Simulation summary

HfZrTiN3 (P3m1), fluorine dopant on a nitrogen site (next to 3 Hf and 3 Zr), 1/12 substitution | DFT (PBEsol) | density of states within about 0.4 eV of the Fermi level 0.370 states/eV per atom